DFT results

formula, symmetry, case, method, remark, result
C10H8Br4CdN2, P21/c, "(11-2) surface, ending in HBr (out of HBr2) over N, from the bulk band edges", DFT-HSE06, -, ionization potential (IP) 6.98 eV
alpha-quartz germanium oxide, P3₁21, Hf_Ge–Al_Ge, DFT-r2SCAN, -, binding energy Eb (positive = bound) for Al_Ge× + Hf_Ge× → (Al_Ge-Hf_Ge)× 0.04 eV; binding energy Eb (positive = bound) for Al_Ge′ + Hf_Ge× → (Al_Ge-Hf_Ge)′ -0.11 eV
Al₂SbAs, P4̄m2, Mn_Al, r²SCAN+rVV10 with HSE06 band edges, -, "PL FWHM (300 K, electron capture, initial charge 0) 0.23 eV"
Cu₂Ga₂TeSe₃(001) surface, C2, "terminated by Cu over Te, from the bulk band edges", DFT-HSE06, -, EA 4.06 eV
Zn₄Se₃S, R3m, "Li_Zn, under growth conditions most conducive to the defect, on the 3a site at (0, 0, 0.74)", r²SCAN with HSE06 band edges, -, formation energy with the Fermi level at midgap -0.27 eV
beta-beryllia, -, Beᵢ, DD-RSH-CAM, further charges may be stable, (2+/+) charge transition level above the VBM 8.26 eV; (2+/+) charge transition level below the CBM 3.08 eV; (+/0) charge transition level above the VBM 8.30 eV; (+/0) charge transition level below the CBM 3.04 eV; (0/2−) charge transition level above the VBM 9.26 eV; (0/2−) charge transition level below the CBM 2.08 eV
Bi2CuSnS5, Cmc21, "(001) surface, ending in half a plane of S over S and Bi", DFT-r2SCAN, -, WF 5.11 eV
C, Fd-3m, As on C's site next to a vacancy of C, DFT-HSE06, -, (+/0) charge transition level above the VBM 0.57 eV; (+/0) charge transition level below the CBM 4.73 eV; (0/−) charge transition level above the VBM 1.34 eV; (0/−) charge transition level below the CBM 3.96 eV
Sr₂NdTaO₆, P2₁/c, Mg_Nd, DFT-HSE06, 4f levels left out, (+/−) charge transition level above the VBM 0.91 eV; (+/−) charge transition level below the CBM 4.36 eV
bixbyite indium sesquioxide, Ia3̄, Fᵢ–Ga_In, PBE0, Ga_In–F_i can rearrange into a lower defect, (0/−) charge transition level above the VBM 1.58 eV
MgZnSe₂, Pmn2₁, Li_Zn, r²SCAN+rVV10 with HSE06 band edges, further charges may be stable, zero-phonon energy for electron capture at a centre of charge 0 2.47 eV; reorganization energy for electron capture by the q = 0 defect 0.46 eV; average vibrational quantum for electron capture by a centre of charge 0 26 meV; lower-bound estimate of the Huang–Rhys parameter S for electron trapping in charge state 0 17.3; configuration-coordinate crossing-point barrier for electron capture by the 0 charge state 2.23 eV; peak emission energy Eem for electron capture at charge 0 (if radiative) 2.02 eV
defect chalcopyrite HgAl2Se4, I-4, interstitial Se, r²SCAN with HSE06 band edges, -, "zero-phonon energy for electron capture at a centre of charge +1 1.28 eV; reorganization energy for electron capture by the q = +1 defect 0.39 eV; peak emission energy Eem for electron capture at charge +1 (if radiative) 0.89 eV; PL FWHM (300 K, electron capture, initial charge +1) 0.35 eV"
MoO₃ (molybdic oxide), Pna2₁, "N_O, 4a (0.25, 0.27, 0.04)", r²SCAN with HSE06 band edges, -, number of unpaired spins in charge state +3 0.00; number of unpaired spins in charge state +2 1; number of unpaired spins in charge state +1 0.00; number of unpaired spins in charge state -1 0.00
Ca₃Ni₄Si₄(211) surface, I4̄3m, "terminated by Si over 2 Si and, on the other side, terminated by CaNiSi over 2 Ni", DFT-r2SCAN, -, average surface energy 1.46 J m-2; azimuthally averaged mean surface stress (tensile > 0) 0.9 N/m
CdZn₂O₃(331̄) surface, Cc, "terminated by O over CdZn₂O, from the bulk band edges", DFT-r2SCAN, -, EA 5.44 eV
NiMn₂O₆, C2/m, -, DFT-HSE06, -, calculated 1L band gap 3.29 eV